Q: What does ωB97X-D3(BJ) give for gaseous Zr(NMe2)2(OH)2⁺ (doublet, cation of: bis(dimethylamido)dihydroxozirconium)?
A: The highest dimethylamido-group spin population (Hirshfeld) is 0.87 and the sum of the O and H Hirshfeld spin populations in each hydroxo ligand is 0.00.